First-principles data

| Formula | Space group | Case | Theory | Remark | Result | experiment |
|---|---|---|---|---|---|---|
| tetragonal Be19Rh40Si21 | I4/m, no. 87 | - | r²SCAN | - | formation enthalpy -0.82 eV per atom | - |
| monoclinic TiFe2O5 | C2, no. 5 | - | r2SCAN+U | - | B_0 199 GPa | - |
| orthorhombic Rh2Y3Ge | Cmcm, no. 63 | - | r²SCAN | - | density 6.91 g/cm^3; energy relative to the most stable decomposition products 59 meV atom⁻¹; E_coh 5.40 eV per atom; density of states at the Fermi level 0.54 per eV per atom | - |
| trigonal Nb2MgN4 | P3, no. 143 | - | r²SCAN | - | net magnetization 0.01 Bohr magnetons per atom | - |
| rhombohedral Zn2SiO4 | R-3, no. 148 | - | G0W0@r2SCAN, before the exciton | - | calculated E_g (G0W0, no excitonic correction) 5.89 eV | - |
| orthorhombic Fe3Y2Si4 | Cmcm, no. 63 | - | r²SCAN | - | formation enthalpy -0.59 eV per atom | - |
| monoclinic Hf7S9 | Cm, no. 8 | - | r2SCAN+rVV10 | - | net magnetization 0.00 Bohr magnetons per atom | - |
| monoclinic LaGeP2 | P21, no. 4 | - | r2SCAN+rVV10 | - | formation enthalpy -0.91 eV per atom | - |
| trigonal BiAuW5 | P3m1, no. 156 | - | r²SCAN | - | density 16.66 g/cm^3; energy relative to the most stable decomposition products 50 meV atom⁻¹; E_coh 6.46 eV per atom; density of states at the Fermi level 0.43 per eV per atom | - |
| tetragonal SiO2 | I4/mcm, no. 140 | - | r²SCAN | - | shear modulus 29 GPa; Young's modulus of elasticity 73 GPa | SiO2 (amorphous): Young's modulus 72.4 GPa (fiber); SiO2 (amorphous, fused quartz): shear modulus 31 GPa (293 K) |
| monoclinic Sn2Ge | C2/m, no. 12 | (001) surface | r²SCAN | - | surface energy σ 0.83 J/m^2 | - |
| BiNbO4 | Cmc21 | - | SCAN | - | net magnetization 0.00 Bohr magnetons per atom | - |
| trigonal TiGa5O4 | P-3m1, no. 164 | - | r²SCAN | the magnetic order is undecided | highest magnetic moment on any atom 0.47 μB; spontaneous magnetization 0.00 T; absolute value of the spin polarization at E_F 0.00 %; min(E_non-FM) − E_FM 0.0 meV per magnetic atom | - |
| monoclinic In2NiO5 | C2/m, no. 12 | - | r2SCAN+U | - | density 6.65 g/cm^3; energy relative to the most stable decomposition products 96 meV atom⁻¹ | - |
| triclinic ReSi18N30H11 | P1, no. 1 | - | HSE | - | calculated energy band gap 1.71 eV | - |
| monoclinic Hg3MgO4 | C2/m, no. 12 | - | r2SCAN+rVV10 | - | formation enthalpy -1.03 eV per atom | - |
| tetragonal Pt4Zr3Sb4 | I-42m, no. 121 | - | HSE | - | calculated energy band gap 1.42 eV | - |
| tetragonal AlMn4Ti2Si | P4/mmm, no. 123 | - | r²SCAN | the magnetic order is undecided | highest magnetic moment on any atom 2.75 μB; spontaneous magnetization 0.87 T; absolute value of the spin polarization at E_F 17 % | - |
| MnHf2TaN5 | Cm | - | r²SCAN | - | calculated energy band gap 0.54 eV | - |
| trigonal GaGe2Te | P-3m1, no. 164 | - | r²SCAN | - | B_0 27 GPa | - |
| Ta6Si | Cmmm | - | r²SCAN | - | volume per atom 17.6 A^3/atom | - |
| ScNbMn4 | R3m | (01-12) surface | r2SCAN+rVV10 | - | surface energy σ 2.18 J/m^2 | - |
| tetragonal Mn2CoBiO6 | P42/n, no. 86 | - | r2SCAN+U+rVV10 | - | volume per atom 10.6 A^3/atom | - |
| triclinic NiBi2SiS6 | P1, no. 1 | - | r2SCAN+rVV10 | - | volume per atom 23.3 A^3/atom | - |